Calculated properties

Calculations on monoclinic Fe1 La6 Rh2 (space group P21/c, No. 14) with r2SCAN yield an average Bader volume per La atom of 29.8 Å3, an average Bader volume per Fe atom of 22.2 Å3 and an average Bader volume per Rh atom of 32.2 Å3.